{"compound": "freestanding HfO2 membrane with (101) faces and 5 cation layers, derived from the tetragonal P42/nmc polymorph", "system": "indexed on a 3.6 × 3.6 × 5.2 Å cell, with 1 × (O added as a peroxide) on each face per 45 Å² cell", "method": "r2SCAN+rVV10", "remark": "not checked against measurements; the bare film is only metastable", "energy change from the bare film (per O added as a peroxide, taking up O2, negative if favorable) [eV]": -0.185, "change in ionisation energy from the bare film (from the bulk band edge, mean of both faces) [eV]": 0.60}
{"compound": "a free-standing (100) film of 6 cation layers cut from antipolar orthorhombic (Pbca) ZrO2", "system": "indexed on a 10.1 × 5.3 × 5.1 Å cell, with 2 H2O taken up on each face per 27 Å² cell", "method": "PBEsol on r2SCAN+rVV10 geometries", "remark": "the same calculation in r2SCAN+rVV10 missed its lab check; the bare film is only metastable", "energy change from the bare film (per H2O taken up, negative if favorable) [eV]": -1.564}
{"compound": "freestanding Hf0.5Zr0.5O2 membrane with (101) faces and 5 cation layers, derived from the tetragonal P42/nmc polymorph", "system": "indexed on a 3.6 × 3.6 × 5.2 Å cell, Hf and Zr in alternate planes, with 4 HF taken up on each face per 45 Å² cell", "method": "r2SCAN+rVV10", "remark": "not checked against measurements; the bare film is only metastable; it may have no barrier to the lower form; only metastable", "energy change from the bare film (per HF taken up, negative if favorable) [eV]": -1.721}